r²SCAN+rVV10 run on Ga₄GeSb₂Te (I-42m, tetragonal) finished: ab-plane hole mass = 0.28 m_0, effective mass of holes in the c direction = 0.31 m_0